Calculated properties

aqueous cleavage of the Ga-N bond of Ga(OH)2(H2O)-NHGa(OH)2(H2O) (a cluster model of GaN) by H2O2 (keeping its O-O bond), 3 added explicit waters, c(etchant) = 1 mol/L, via initial addition of the new group to the metal / LC-ωPBE-D3(BJ)/SMD//B3LYP-D4 (remark: this method missed its lab check; the metal has fewer neighbors than in many solids, so may react far more easily than its film; the metal may hold too few waters; ωB97M-V's barriers on metals are below measured ones; forms with a further bridge, which can be much lower, were left out) / free energy of activation ΔG_act (25 °C, max. rise from reactants or any prior minimum) 78.0 kJ mol⁻¹ / log10 k (Eyring, per bond, k in s⁻¹, 25 °C, 1 M etchant) -0.9
anatase TiO2 in I4_1/amd, no. 141, La_Ti center, Δμ_i = 0 for all elements, relative to the elemental phases / HSE06 (remark: a hybrid suits this metal reservoir poorly; not checked against measurements) / defect formation energy E^f for a mid-gap Fermi level 3.30 eV / favoured charge state with the Fermi energy at the middle of the band gap -1 e / charge-state +3 formation energy (E_F at the VB maximum) 0.29 eV / charge-state -1 formation energy (E_F at the VB maximum) 5.14 eV